Simulation summary

tetragonal ordered In₀.₅Ga₀.₅N in P4/mmm, #123, at 20 GPa / PBEsol / dilatation ΔV/V -8.167 %
tetragonal InGaO₃ (indium gallium oxide) in I4/mcm, #140, at 6 GPa / PBE / dilatation ΔV/V -3.926 %
trigonal Al₂B₂N₃Sb in P3m1, #156, at 15 GPa / PBEsol / dilatation ΔV/V -7.629 %
wurtzite AlP in P63mc, at 2 GPa / PBEsol / dilatation ΔV/V -2.176 %
Cd5SeTe4 in I4/mmm, at 4 GPa / r²SCAN / dilatation ΔV/V -6.083 %
MgZn5O6 in R3, at 6 GPa / PBE / dilatation ΔV/V -4.073 %
tetragonal Rb₂PbCdCl₆ (rubidium lead cadmium chloride) in P4/mmm, #123, at 1.5 GPa / PBEsol / dilatation ΔV/V -4.700 %
hexagonal VHI in P6₃/mmc, #194, at 8 GPa / PBE / dilatation ΔV/V -14.58 %
trigonal AlB₂N₃ in P3m1, #156, at 4 GPa / rev-vdW-DF2 / dilatation ΔV/V -9.601 %
K2PbSnBr6 in P4/mmm, at 1 GPa / PBE / dilatation ΔV/V -4.615 %
trigonal TiCrAlC (titanium chromium aluminum carbide) in P3m1, #156, at 4 GPa / PBEsol / dilatation ΔV/V -2.202 %
rhombohedral Mn₂PBr in R3m, #160, at 2 GPa / PBE (remark: not the ground state) / dilatation ΔV/V -21.72 %
NbMoCu6 in P-6m2, at 2 GPa / r²SCAN / dilatation ΔV/V -1.067 %
AlB2-type chromium diboride in P6/mmm, #191, at 16 GPa / PBE / dilatation ΔV/V -5.904 %
rhombohedral LiInPCl in R3m, #160, at 4 GPa / PBE+D3(BJ) / dilatation ΔV/V -13.50 %
CuPt-type In₀.₅Al₀.₅P, at 2 GPa / PBEsol / dilatation ΔV/V -2.466 %